Simulation summary

At the rev-vdW-DF2 level, the band of the C-C stretch of CH bonded to two C and Ru (mixed with the bend of CH bonded to two C and Ru; C-C stretch of CH2 bonded to two C; the 3rd highest in wavenumber of 4 such; one mode per cell) at the reacting site after the step Ru(EtCp)2 → C14H17Ru* + H* (Ru(EtCp)2 dissociates at a C-H bond of an ethyl's CH3) on Ir(111) covered by a quarter monolayer of fcc-hollow O in a (2×2) structure (1.0 nm² cell) (remark: the product may have lower forms) shows an average length of the stretching bonds of 1.435 Å. At the rev-vdW-DF2//r2SCAN+rVV10 level, the reaction C2H4(g) → C2H4* (addition to dangling bonds; one C atom bonds to the bare site) at a bare C atom on diamond (110) face with all other surface sites capped by H atoms (a neighbouring C bears H, 1.07 nm² cell) (remark: r2SCAN+rVV10 missed its lab check on barriers) shows an activation barrier relative to the adsorbed state of 0.53 eV, an apparent activation energy (TS relative to the separated reactants) of 0.32 eV, an energy barrier of the reverse step of 0.28 eV and an energetic span of the reaction path (largest rise from any state to a later one) of 0.53 eV. According to r2SCAN, hcp-Ru STGB (20-21)[1-210] with Mg solute (substituting on the most open Ru site, one solute atom per 0.72 nm²) (remark: this method missed its lab check) has a solute segregation energy, referenced to a substitutional site in bulk Ru (negative values favour segregation) of -0.99 eV. According to r2SCAN+rVV10, the band of the bend of OH bonded to two Hf (the highest in wavenumber of 4 such; one mode per cell) at the reacting site after the step O-H* + SiH3(NSi2H6) → O-SiH3* + disilazane on hydroxylated m-HfO2(-111) surface (OH coverage: 2.3 nm⁻² terminal, 2.3 nm⁻² bridging) (1.3 nm² cell) (remark: such values missed their lab check in r2SCAN+rVV10; the product may have lower forms) has a harmonic wavenumber of 1044 cm⁻¹ and a ν̃_harm with H replaced by ²H of 761 cm⁻¹. At the r2SCAN level, a Re_i center in titanium carbide (TiC) (Fm-3m) (remark: not checked against measurements; it pushes an atom of Ti off its site) shows a solution energy of Re relative to bulk Re of 8.92 eV. At the r2SCAN molecular dynamics level, the recoil ejection of SiF from the surface of H-capped Si(110) (one H per first-layer Si) functionalized with 4.8 F per nm² by displacement of H (kick along the outward normal to the group SiF as a whole, which has 3 Si-Si bonds to the surface and whose Si lies 1.29 Å below the highest atom, 1.25 nm² cell at 0 K, one trajectory after a recoil of 9.502 eV) shows a kinetic energy of SiF along the surface normal at t = 101.49 fs of 0.71 eV. At the r2SCAN+rVV10 level, the band of the antisymmetric deformation of CH3 bonded to N (the higher in wavenumber of 2 such; 2 modes per cell) at the reacting site before the step NMe2* → NMe* + CH3* (earlier: NMe2 is adsorbed alone) on bare Mo(110) (1.1 nm² cell) (remark: such values missed their lab check in r2SCAN+rVV10) shows a harmonic band position averaged over modes with intensities as weights of 1477 cm⁻¹ and a ν̃_harm with H replaced by ²H of 1069 cm⁻¹. According to ωB97M-V//ωB97X-D3(BJ), the gas-phase ion-pair formation e⁻ + Ru(NH2)(hfac)(CO)2 → Ru(NH2)(CO)2⁺ + hfac⁻ + e⁻ (hfac: hexafluoroacetylacetonato) (remark: not checked against measurements; a ground state's spin is unsure) has a reaction threshold energy from thermochemistry at 0 K of 7.42 eV. At the HISS + one-dimensional multiphonon theory with HSE06 coupling level, a Co_Al center in wurtzite aluminum nitride (net spin 3 μB at charge -1 and 2 μB at charge -2) (remark: such values missed their lab check badly, and real capture can be far faster) shows a direct multiphonon electron capture cross-section at 300 K, charge state -1 of 4.9e-18 cm². According to HISS, an As_O center in wurtzite zinc oxide (net spin 1 μB at charge 0 and 0 μB at charge -1) (remark: such values missed their lab check) has a relaxation energy in charge state 0, from the equilibrium geometry of charge state -1 of 0.70 eV, a Huang–Rhys factor on the q = 0 potential energy surface, starting from the q = -1 structure of 20, an effective vibrational energy ħΩ of the charge 0 state along the 0/-1 configuration coordinate of 29 meV, a relaxation energy in charge state -1, from the equilibrium geometry of charge state 0 of 0.73 eV, a Huang–Rhys factor on the q = -1 potential energy surface, starting from the q = 0 structure of 20 and an effective vibrational energy ħΩ of the charge -1 state along the 0/-1 configuration coordinate of 31 meV. At the rev-vdW-DF2 level, CH3C(CH)(CH3)NH2* + O* -> CH3C(C)(CH3)NH2* + OH* on W (110) shows a stretched C-H bond length in the TS geometry (bond breaking) of 1.64 Å, a TS H···O distance (bond formation) of 1.24 Å, a ν_imag of the transition state (magnitude, slab frozen) of 1429 cm⁻¹, a net QTAIM charge on the adsorbate in the transition state of -1.71 e and a zero-point energy contribution to the forward activation barrier of -0.12 eV. At the r2SCAN level, an O atom (bonded to 2 In and 2 Zn; 3.63 Å from the defect) at an O vacancy holding one H (charge -1; as H on metal; the missing O was bonded to 2 In and 1 Ga; nearest metals Ga at 1.6 Å, In at 1.7 Å, In at 2.4 Å, Zn at 3.3 Å and Zn at 3.7 Å) in amorphous In-Ga-Zn-O (In:Ga:Zn = 5:1:6) (remark: not checked against measurements; a learned potential made the glass; it may ionize in a larger cell; metals trap two of the electrons, and in HSE06 such forms are almost never as stable as charge +1; without the cell's charged background, about 0.2 eV higher per unit of positive charge; with the core hole its sign may differ) shows an initial-state oxygen 1s core-electron binding energy minus its mean value in the film without defects of 0.31 eV and a defect-induced initial-state shift in the O 1s binding energy of the same atom of -0.04 eV. At the PBEsol ΔSCF on r2SCAN+rVV10 geometries level, a surface O atom (bonded to H and 2 Ti; donating an H bond to N; level with the adsorbate-free surface's top heavy atom) beside the adsorbed product of the step NH3 → NH2* + H* (NH3 dissociates at a bond to H) on bare (110)-oriented surface of rutile-structured TiO2 (coverage 0.87 per nm²) (remark: the product may have lower forms) shows an O 1s core ionization energy (relative to the vacuum level of the surface with no adsorbate, calibrated using one experimental peak) of 536.86 eV and an O 1s BE shift from the substrate signal of 0.75 eV. At the rev-vdW-DF2//r2SCAN+rVV10 level, the reaction HI(g) → I(surface) + 1/2 H2(g) on initially bare Ge(100), with buckled dimers (p(2×2)), after adsorbing 12.5 I per nm² (1.28 nm² cell) (remark: r2SCAN+rVV10 missed its lab check on metals; a lower structure may exist; a rebuilt layer, which a real surface needn't reach) shows an average reaction energy from zero to this coverage of -0.96 eV. According to r2SCAN+rVV10//rev-vdW-DF2, RhCl3 adsorbed on the Rh (100) facet (remark: the same calculation in rev-vdW-DF2 missed its lab check on binding energies; a pose with a barely broken bond is lower; some starts fell apart, so it may be short-lived) has a Gibbs free energy change on adsorption (harmonic) at 200 °C and 10 Pa of -4.13 eV, a Gibbs free energy change on adsorption (harmonic) at 300 °C and 10 Pa of -3.84 eV and a Gibbs free energy change on adsorption (harmonic) at 400 °C and 10 Pa of -3.54 eV. According to r2SCAN+rVV10//rev-vdW-DF2, SiCl4 on Si-terminated NiSi2(111) with 7.8 preadsorbed CO per nm² (1.15 nm² cell) (remark: the same calculation in rev-vdW-DF2 missed its lab check on clean surfaces; an adsorbed state may be short-lived; the layer has a lower arrangement that the search missed; the layer is metastable) has an E_ads (negative if bound) of -0.53 eV and a change in adsorption energy relative to the clean surface (positive = weaker binding) of -0.11 eV.